Ag2GaAlSe4 (I-4), (102) surface / DFT (r2SCAN) / surface energy 0.43 J/m²
GeSi15F64 (P-43m), (111) surface / DFT (r2SCAN) / surface energy 0.06 J/m²
Cu$_{23}$Sn$_6$ (Fm-3m, no. 225), (111) facet / DFT (r2SCAN) / surface energy 1.10 J/m²
BaAgSeF (P4/nmm, no. 129), (102) facet / DFT (r2SCAN) / surface energy 0.45 J/m²
arsenopyrite (FeAsS), (010) facet, NSP calculation / DFT (r2SCAN) / surface energy 1.29 J/m²
Hf3InN (Cmcm), (021) surface / DFT (r2SCAN) / surface energy 2.02 J/m²
La2RhGe3 (P6/mmm), (20-21) surface / DFT (r2SCAN) / surface energy 0.95 J/m²
Co$_6$Ge$_2$Si (Amm2, no. 38), (100) facet / DFT (r2SCAN) / surface energy 1.70 J/m²
MgAlBO4 (Pnma), (110) surface / DFT (r2SCAN) / surface energy 1.56 J/m²
1T-TiTe$_2$ (P-3m1, no. 164), (0001) facet / vdW-DF3-opt2 / surface energy 0.23 J/m²
CuV$_2$Te$_4$ (Pm, no. 6), (10-2) facet / r²SCAN+rVV10 / surface energy 0.56 J/m²
LaCu$_3$O$_4$ (Pm-3n, no. 223), (110) facet / DFT (r2SCAN) / surface energy 0.88 J/m²
Nb4GaC2 (P63/mmc), (10-10) surface / DFT (r2SCAN) / surface energy 2.39 J/m²
Lu$_7$Bi$_8$AlO$_{32}$ (C2, no. 5), (1-31) facet / DFT (r2SCAN) (remark: may be polar) / surface energy 1.15 J/m²
C$_6$H$_{18}$B$_{10}$O$_2$ (P-1, no. 2), (101) facet / r²SCAN+rVV10 / surface energy 0.11 J/m²
Cs$_2$ZnZrSe$_4$ (Fddd, no. 70), (012) facet / DFT (r2SCAN) / surface energy 0.16 J/m²
Mg$_2$Al$_7$ (C2/m, no. 12), (310) facet / DFT (r2SCAN) / surface energy 0.80 J/m²
NbNiAl (Amm2, no. 38), (011) facet / DFT (r2SCAN) / surface energy 2.42 J/m²
Cd$_3$Zn$_{12}$CoSe$_{16}$ (I-43m, no. 217), (310) facet / DFT (r2SCAN) / surface energy 0.78 J/m²
Li2BaSiS4 (I-42m), (101) surface / DFT (r2SCAN) / surface energy 0.59 J/m²
As$_3$TeSe$_6$ (P2$_1$/m, no. 11), (010) facet / r²SCAN+rVV10 (remark: perhaps lowered by a distortion) / surface energy 0.24 J/m²
MgCrO4 (C2/m), (110) surface, another cut, no spin / DFT (r2SCAN) / surface energy 0.42 J/m²
Ag$_8$Se (I4/mmm, no. 139), (101) facet / r²SCAN+rVV10 / surface energy 0.95 J/m²
LuPdGa (Pnma), (201) surface / DFT (r2SCAN) / surface energy 1.44 J/m²
MnFeAl4 (Cmmm), (001) surface / DFT (r2SCAN) / surface energy 1.21 J/m²
CaCuF$_4$ (I4/mcm, no. 140), (112) facet / r²SCAN+U+rVV10 / surface energy 0.77 J/m²
Li$_2$SrSnO$_4$ (I-42m, no. 121), (101) facet / DFT (r2SCAN) / surface energy 1.00 J/m²
CsTeSe3 (P21/c), (10-1) surface / r²SCAN+rVV10 / surface energy 0.31 J/m²
Cu$_2$CdSiSe$_3$S (Cm, no. 8), (111) facet / DFT (r2SCAN) / surface energy 0.45 J/m²
Ba$_2$NpNbO$_6$ (C2/m, no. 12), (010) facet / DFT (r2SCAN) / surface energy 0.97 J/m²
NaCu(SO4)F (C2/c), (100) surface / r²SCAN+U / surface energy 0.20 J/m²
MgBeSn$_2$As$_4$ (I-4, no. 82), (101) facet / r²SCAN+rVV10 / surface energy 0.80 J/m²